First-principles data

With scalar-relativistic LDA, we obtain for a pair of neutral P and Mn atoms in vacuum (lowest electronic state found, classical scattering by the repulsive part of the potential, by centre-of-mass energy) (remark: not checked against measurements) a momentum-transfer cross section (at 100 eV) of 2.91 Å², a momentum-transfer cross section (at 300 eV) of 1.78 Å², a momentum-transfer cross section (at 1000 eV) of 0.864 Å² and a momentum-transfer cross section (at 3000 eV) of 0.394 Å².
Calculations on an isolated pair of neutral Hf atoms (lowest electronic state found, classical scattering by the repulsive part of the potential, by centre-of-mass energy) with scalar-relativistic r²SCAN (remark: not checked against measurements) yield a momentum-transfer cross section (at 100 eV) of 5.03 Å², a momentum-transfer cross section (at 300 eV) of 3.38 Å², a momentum-transfer cross section (at 1000 eV) of 2.06 Å² and a momentum-transfer cross section (at 3000 eV) of 1.23 Å².
With scalar-relativistic PBE0, we obtain for a pair of neutral Cs and Hg atoms in vacuum (lowest electronic state found, classical scattering by the repulsive part of the potential, by centre-of-mass energy) (remark: not checked against measurements) a momentum-transfer cross section (at 100 eV) of 6.13 Å², a momentum-transfer cross section (at 300 eV) of 3.99 Å², a momentum-transfer cross section (at 1000 eV) of 2.33 Å² and a momentum-transfer cross section (at 3000 eV) of 1.30 Å².
With scalar-relativistic Hartree-Fock, we obtain for a pair of neutral Ar and Te atoms in vacuum (lowest electronic state found, classical scattering by the repulsive part of the potential, by centre-of-mass energy) (remark: not checked against measurements) a momentum-transfer cross section (at 100 eV) of 4.87 Å², a momentum-transfer cross section (at 300 eV) of 2.86 Å², a momentum-transfer cross section (at 1000 eV) of 1.43 Å² and a momentum-transfer cross section (at 3000 eV) of 0.691 Å².
Calculations on an isolated pair of neutral Ne and Rb atoms (lowest electronic state found, classical scattering by the repulsive part of the potential, by centre-of-mass energy) with scalar-relativistic PBE0 (remark: not checked against measurements) yield a momentum-transfer cross section (at 100 eV) of 3.12 Å², a momentum-transfer cross section (at 300 eV) of 1.77 Å², a momentum-transfer cross section (at 1000 eV) of 0.870 Å² and a momentum-transfer cross section (at 3000 eV) of 0.390 Å².
Calculations on an isolated pair of neutral N and Te atoms (lowest electronic state found, classical scattering by the repulsive part of the potential, by centre-of-mass energy) with scalar-relativistic ωB97M-V (remark: not checked against measurements) yield a momentum-transfer cross section (at 100 eV) of 3.11 Å², a momentum-transfer cross section (at 300 eV) of 1.79 Å², a momentum-transfer cross section (at 1000 eV) of 0.858 Å² and a momentum-transfer cross section (at 3000 eV) of 0.380 Å².
With scalar-relativistic r²SCAN, we obtain for a pair of neutral As and Te atoms in vacuum (lowest electronic state found, classical scattering by the repulsive part of the potential, by centre-of-mass energy) (remark: not checked against measurements) a momentum-transfer cross section (at 100 eV) of 4.88 Å², a momentum-transfer cross section (at 300 eV) of 3.07 Å², a momentum-transfer cross section (at 1000 eV) of 1.72 Å² and a momentum-transfer cross section (at 3000 eV) of 0.894 Å².
With scalar-relativistic MP2, we obtain for a pair of neutral K and Kr atoms in vacuum (lowest electronic state found, classical scattering by the repulsive part of the potential, by centre-of-mass energy) (remark: not checked against measurements) a momentum-transfer cross section (at 100 eV) of 4.56 Å², a momentum-transfer cross section (at 300 eV) of 2.54 Å² and a momentum-transfer cross section (at 1000 eV) of 1.20 Å².
With scalar-relativistic MP2, we obtain for a pair of neutral Ar and Tc atoms in vacuum (lowest electronic state found, classical scattering by the repulsive part of the potential, by centre-of-mass energy) (remark: not checked against measurements) a momentum-transfer cross section (at 100 eV) of 3.95 Å², a momentum-transfer cross section (at 300 eV) of 2.42 Å², a momentum-transfer cross section (at 1000 eV) of 1.27 Å² and a momentum-transfer cross section (at 3000 eV) of 0.613 Å².
Calculations on a pair of neutral V and Br atoms in vacuum (lowest electronic state found, classical scattering by the repulsive part of the potential, by centre-of-mass energy) with scalar-relativistic Hartree-Fock (remark: not checked against measurements) yield a momentum-transfer cross section (at 100 eV) of 4.07 Å², a momentum-transfer cross section (at 300 eV) of 2.45 Å², a momentum-transfer cross section (at 1000 eV) of 1.23 Å² and a momentum-transfer cross section (at 3000 eV) of 0.604 Å².
With scalar-relativistic PBE0, we obtain for an isolated pair of neutral Ge and La atoms (lowest electronic state found, classical scattering by the repulsive part of the potential, by centre-of-mass energy) (remark: not checked against measurements) a momentum-transfer cross section (at 100 eV) of 5.05 Å², a momentum-transfer cross section (at 300 eV) of 3.11 Å², a momentum-transfer cross section (at 1000 eV) of 1.71 Å² and a momentum-transfer cross section (at 3000 eV) of 0.901 Å².
Calculations on a pair of neutral Ne and Rh atoms in vacuum (lowest electronic state found, classical scattering by the repulsive part of the potential, by centre-of-mass energy) with scalar-relativistic LDA (remark: not checked against measurements) yield a momentum-transfer cross section (at 100 eV) of 3.11 Å², a momentum-transfer cross section (at 300 eV) of 1.82 Å², a momentum-transfer cross section (at 1000 eV) of 0.923 Å² and a momentum-transfer cross section (at 3000 eV) of 0.434 Å².
Calculations on an isolated pair of neutral Fe and Tl atoms (lowest electronic state found, classical scattering by the repulsive part of the potential, by centre-of-mass energy) with scalar-relativistic LDA (remark: not checked against measurements) yield a momentum-transfer cross section (at 100 eV) of 4.66 Å², a momentum-transfer cross section (at 300 eV) of 2.93 Å², a momentum-transfer cross section (at 1000 eV) of 1.64 Å² and a momentum-transfer cross section (at 3000 eV) of 0.907 Å².
With scalar-relativistic MP2, we obtain for a pair of neutral B and Ga atoms in vacuum (lowest electronic state found, classical scattering by the repulsive part of the potential, by centre-of-mass energy) (remark: not checked against measurements) a momentum-transfer cross section (at 100 eV) of 2.01 Å², a momentum-transfer cross section (at 300 eV) of 1.08 Å², a momentum-transfer cross section (at 1000 eV) of 0.486 Å² and a momentum-transfer cross section (at 3000 eV) of 0.193 Å².
Calculations on a pair of neutral Cl and Bi atoms in vacuum (lowest electronic state found, classical scattering by the repulsive part of the potential, by centre-of-mass energy) with scalar-relativistic PBE0 (remark: not checked against measurements) yield a momentum-transfer cross section (at 100 eV) of 4.83 Å², a momentum-transfer cross section (at 300 eV) of 2.93 Å², a momentum-transfer cross section (at 1000 eV) of 1.55 Å² and a momentum-transfer cross section (at 3000 eV) of 0.787 Å².
Calculations on a pair of neutral Mg and La atoms in vacuum (lowest electronic state found, classical scattering by the repulsive part of the potential, by centre-of-mass energy) with scalar-relativistic ωB97M-V (remark: not checked against measurements) yield a momentum-transfer cross section (at 100 eV) of 4.33 Å², a momentum-transfer cross section (at 300 eV) of 2.36 Å², a momentum-transfer cross section (at 1000 eV) of 1.18 Å² and a momentum-transfer cross section (at 3000 eV) of 0.556 Å².